DFT results

Calculations on the (170) surface of TaW2B (Cmcm) with PBEsol yield a work function of 4.8 eV. With r2SCAN, we obtain for the (10-11) surface of Fe4CoNi2 (R-3m) a work function of 4.0 eV. With r2SCAN+rVV10, we obtain for the (110) surface of Mo2Tc (I4/mmm) a work function of 4.8 eV. Calculations on the (11-21) surface of Mo5Ru (P-3m1) with r2SCAN+rVV10 yield a work function of 4.2 eV. With r2SCAN, we obtain for the (11-20) surface of W5B2C4 (P63/mmc) a work function of 4.6 eV. Calculations on the (01-14) surface of ScHf3Be4Ge4 (P-3m1) with PBEsol yield a work function of 4.3 eV. With r2SCAN, we obtain for the (130) surface of TaMo8Fe (P4/m) a work function of 3.8 eV. With r2SCAN, we obtain for the (10-12) surface of MgAlB4 (P6/mmm) a work function of 3.9 eV. With r2SCAN, we obtain for the (312) surface of LiNb6Ir (Pm-3) a work function of 3.8 eV. Calculations on the (103) surface of MgSb2 (Immm) with r2SCAN+rVV10 yield a work function of 4.1 eV. Calculations on the (100) surface of rock salt LaO (Fm-3m) with r2SCAN yield a work function of 2.5 eV. With r2SCAN, we obtain for the (112) surface of Ba3Ag4Ga4 (Immm) a work function of 3.0 eV. Calculations on the (211) surface of AgZn3 (Pm-3m) with r2SCAN yield a work function of 4.4 eV. With r2SCAN, we obtain for the (120) surface of Li5SiSb4 (P4/m) a work function of 3.9 eV. Calculations on the (401) surface of NbMo6N4 (C2/m) with r2SCAN yield a work function of 3.5 eV. With r2SCAN+rVV10, we obtain for the (102) surface of Sc2Cd2O (P4/nmm) a work function of 3.5 eV. With r2SCAN, we obtain for the (201) surface of CuAsSe (Pnma) a work function of 4.7 eV. With r2SCAN, we obtain for the (111) surface of SrLaC4 (P2/c) a work function of 2.7 eV. With r2SCAN, we obtain for the (221) surface of TaMoRe2 (Fm-3m) a work function of 4.3 eV. With r2SCAN, we obtain for the (10-10) surface of Zr3BSe2 (P63/mmc) a work function of 3.9 eV. Calculations on the (10-12) surface of LiMoN2 (P63/mmc) with r2SCAN yield a work function of 5.3 eV. With r2SCAN, we obtain for the (01-12) surface of Re3C (R-3c) a work function of 4.7 eV. With r2SCAN, we obtain for the (012) surface of NbPtGe (Pnma) a work function of 4.5 eV. With r2SCAN, we obtain for the (010) surface of V2Cr2SiB6 (Cmmm) (spin-unpolarized) a work function of 4.8 eV.